Q: What does DFT (r2SCAN) give for an O atom (bonded to 1 Ga and 2 Zn; 3.60 Å from the defect) at an O vacancy holding one H (charge -1; as H on metal; the missing O was bonded to 2 In and 2 Zn; nearest metals In at 1.5 Å, In at 2.1 Å, Zn at 2.5 Å, Zn at 2.6 Å and Ga at 3.9 Å) in amorphous InGaZnO4 of low density (5.24 g/cm³) (remark: such values missed their lab check; a learned potential made the glass; metals trap two of the electrons, and in HSE06 such forms are almost never as stable as charge +1)?
A: The quadrupole coupling C_Q of ¹⁷O is 5.00 MHz and the field-gradient asymmetry η is 0.14.

Q: What does DFT (r2SCAN) give for interstitial Cu in α-quartz SiO2 (space group P3221) (net spin 0 μB at charge +1 and 1 μB at charge 0) (remark: one charge is never the lowest (negative U))?
A: The mass-weighted displacement ΔQ between the charge states (+1/0) is 8.93 amu^½ Å and the largest displacement of an atom between the charge states (+1/0) is 0.93 Å.

Task: estimate the transition-state theory on ωB97M-V//r²SCAN+rVV10 result for (cyclopentadienyl)tris(dimethylamido)hafnium adsorbed on a full inhibitor layer of ethanol (bound by EtOH + OH* → C2H5O* + H2O; 5.9 per nm²), less one molecule per cell, on amorphous HfO2 surface bearing 6.7 OH groups per nm² (1.19 nm² periodic slab model) (remark: not checked against measurements; one patch of a glass that a learned potential made; with estimated vibrations).
Answer: Arrhenius activation energy of molecular desorption (250 °C) 0.96 eV, log10 of the rate constant of molecular desorption in s⁻¹ (150 °C) 7.6, log10 of the rate constant of molecular desorption in s⁻¹ (250 °C) 9.8 and log10 of the rate constant of molecular desorption in s⁻¹ (350 °C) 11.3

Q: What does rev-vdW-DF2//r²SCAN+rVV10 give for the reaction RuO4 → RuO3* + O* at a full inhibitor layer of trimethoxy(propyl)silane (bound by Si(nPr)(OMe)3 → SiC6H15O3* + ½ H2; 1.9 per nm²) on clean Ru(0001) surface (1.57 nm² periodic slab model) (remark: not checked against measurements; a structure isn't fully relaxed; from a constrained structure, not a true saddle; its electronic state is in doubt)?
A: The transition-state energy (relative to the separated reactants) is -4.08 eV and the shift of the transition-state energy by the inhibitor (inhibited less uninhibited surface, each at its best site) is 0.46 eV.